Simulation summary

r2SCAN+rVV10 gives K2TlS2 in Cmc21 a formation energy from the elements of -0.95 eV atom⁻¹.